First-principles data

monoclinic Co5FeB2 [P21] / r2SCAN / average distance between Fe and its 2 nearest neighbours: 2.100 angstrom / average distance between Co and its 2 nearest neighbours: 2.038 angstrom